DFT (PBE) run on TiCrN2 in P4/mmm finished: ΔHf = -1.09 eV atom⁻¹
DFT (PBEsol) run on PdNiZn2 in Pmmm (remark: doubtful: it includes the strain energy of another functional's geometry) finished: ΔHf = -0.39 eV atom⁻¹
revPBE run on Cu2MnIn in Fm-3m (remark: doubtful: it includes the strain energy of another functional's geometry) finished: ΔHf = 0.08 eV atom⁻¹
PET-OMAD-S (machine-learned potential) run on SnMgGe2N4 in Cm finished: ΔHf = -0.20 eV atom⁻¹
PET-OMat-S (machine-learned potential) run on In2B2N2SbAs in R3m, 1 + 1 superlattice finished: ΔHf = 0.01 eV atom⁻¹
DFT (PBE) run on BiRuO3 in R3c finished: ΔHf = -0.93 eV atom⁻¹
revPBE run on MgCdGe2As4 in I-4, superlattice period 1 + 1 (remark: doubtful: it includes the strain energy of another functional's geometry) finished: ΔHf = -0.18 eV atom⁻¹
DFT (r2SCAN) run on TiMoSSe2Te in Pm, superlattice period 1 + 1 (remark: doubtful: it includes the strain energy of another functional's geometry) finished: ΔHf = -0.86 eV atom⁻¹
PET-OMat-S (machine-learned potential) run on Zn4S2TeSe in P-4m2, superlattice period 2 + 2 finished: ΔHf = -0.67 eV atom⁻¹
r²SCAN+rVV10 run on NbS2, two-dimensional structure finished: ΔHf = -1.20 eV atom⁻¹
RPBE+D3 run on Bi2Te3, two-dimensional structure finished: ΔHf = -0.20 eV atom⁻¹
MACE-MPA-0 (machine-learned potential) run on tetragonal PbTiO3 in P4mm finished: ΔHf = -2.48 eV atom⁻¹ [lab value: formation enthalpy -1195 kJ/mol (298 K)]
DFT (PBEsol) run on ordered MnAs0.5P0.5 in Pmc2_1, superlattice period 1 + 1 finished: ΔHf = -0.50 eV atom⁻¹
DFT (PBE) run on ScInAlN3 in P3m1 (remark: doubtful: it includes the strain energy of another functional's geometry) finished: ΔHf = -0.83 eV atom⁻¹
DFT (PBEsol) run on In6AsPSb4 in P3m1, 2 + 2 superlattice finished: ΔHf = -0.08 eV atom⁻¹
DFT-LDA run on CoPtNi in Imm2 (remark: doubtful: it includes the strain energy of another functional's geometry) finished: ΔHf = -0.05 eV atom⁻¹
DFT (PBEsol) run on NiAs-type CrTe finished: ΔHf = 0.05 eV atom⁻¹
PET-OMat-S (machine-learned potential) run on Ru2ZnSn in P4/mmm finished: ΔHf = 0.03 eV atom⁻¹
DFT (r2SCAN) run on SnPbSTe in Pm, superlattice period 3 + 3 (remark: doubtful: it includes the strain energy of another functional's geometry) finished: ΔHf = -0.43 eV atom⁻¹
PET-OMAD-S (machine-learned potential) run on CsRbCu2S4 in Amm2, superlattice period 1 + 1 finished: ΔHf = -0.57 eV atom⁻¹
DFT (PBEsol) run on antiperovskite Sr3SnO finished: ΔHf = -1.58 eV atom⁻¹
DFT (PBE) run on Ti2FeNiSn2 in P-4m2, superlattice period 1 + 1 finished: ΔHf = -0.32 eV atom⁻¹
DFT-LDA run on Ti2SSe2Te in Pm (remark: doubtful: it includes the strain energy of another functional's geometry) finished: ΔHf = -0.99 eV atom⁻¹
DFT (PBEsol) run on CsSnClIBr in P4/mmm, superlattice period 2 + 2 (remark: doubtful: it includes the strain energy of another functional's geometry) finished: ΔHf = -1.30 eV atom⁻¹
MACE-MPA-0 (machine-learned potential) run on AgCuNiIn in P4/mmm, superlattice period 2 + 2 finished: ΔHf = 0.04 eV atom⁻¹
PET-OMAD-S (machine-learned potential) run on NbWCN in Pmm2 finished: ΔHf = -0.75 eV atom⁻¹
DFT (PBEsol) run on CdHgSeTe in R3m (remark: doubtful: it includes the strain energy of another functional's geometry) finished: ΔHf = -0.31 eV atom⁻¹
PET-MAD-S 1.6 (machine-learned potential) run on Hf2MoWN4 in P-6m2, 1 + 1 superlattice finished: ΔHf = -1.03 eV atom⁻¹
DFT (PBE) run on NaBiTeSe in P3m1, superlattice period 1 + 1 finished: ΔHf = -0.46 eV atom⁻¹
PET-OMat-S (machine-learned potential) run on TaWC2 in P3m1 finished: ΔHf = 0.23 eV atom⁻¹
PBE+D3(BJ) run on HfSTe in P3m1 finished: ΔHf = -1.24 eV atom⁻¹
PET-OMat-S (machine-learned potential) run on PbSnSSe in P4/mmm finished: ΔHf = -0.48 eV atom⁻¹